Simulation summary

crystal	symmetry	method	average volume per atom [Å³/atom]
Li4Ba3Si2N6	C2/m	DFT (r2SCAN)	13.4
MgSi5P2	P-4m2, tetragonal	DFT (r2SCAN)	20.6